Simulation summary

## zinc-blende AlN
rVV10 results
density: 3.165 g/cm³
mean distance to the nearest neighbour: 1.911 Å
lattice constant a: 4.414 Å
shortest distance from Al to another atom: 1.911 Å
experimental value: a = 4.38 Å (zincblende, 298 K); AlN (wurtzite, P63mc): density = 3.2 g/cm³ (technical-grade ceramic, approximate guide value)

## Hf₂TiS₆ (#164)
r²SCAN+D3(BJ) results
density: 5.204 g/cm³
mean distance to the nearest neighbour: 2.498 Å
lattice constant a: 3.557 Å
lattice constant c: 17.39 Å
mean distance from the S site to its 3 nearest neighbours: 2.498 Å

## Si₂HfMo₂N₅ (#160)
GGA-PBEsol results
density: 8.888 g/cm³
mean distance to the nearest neighbour: 2.009 Å
lattice constant a: 2.803 Å
lattice constant c: 40.91 Å
mean distance from the Hf site to its 6 nearest neighbours: 2.320 Å

## Sn (Pm-3m)
GGA-PBE results
density: 6.698 g/cm³
mean distance to the nearest neighbour: 3.087 Å
lattice constant a: 3.087 Å
mean distance from the Sn site to its 6 nearest neighbours: 3.087 Å
experimental value: Sn (β, white, I41/amd): density = 7298 kg/m³ (298 K)

## Nb₂CN (#227)
GGA-PBEsol results
density: 8.140 g/cm³
mean distance to the nearest neighbour: 2.190 Å
lattice constant a: 8.843 Å

## Pt4SiGe3 (I4mm)
GGA-PBE results
density: 13.27 g/cm³
mean distance to the nearest neighbour: 2.512 Å
lattice constant a: 5.021 Å
lattice constant c: 10.19 Å
mean distance from the Pt site to its first shell of neighbours: 2.755 Å

## Au2InSb (P4/mmm)
GGA-PBEsol results
density: 12.56 g/cm³
mean distance to the nearest neighbour: 3.008 Å
lattice constant a: 5.052 Å
lattice constant c: 3.266 Å
mean distance from the Au site to its 12 nearest neighbours: 3.145 Å

## InGa₃Te₄ (#156)
PBE+D3(BJ) results
density: 5.543 g/cm³
mean distance to the nearest neighbour: 2.628 Å
lattice constant a: 4.130 Å
lattice constant c: 16.92 Å
mean distance from the Te site to its 3 nearest neighbours: 2.726 Å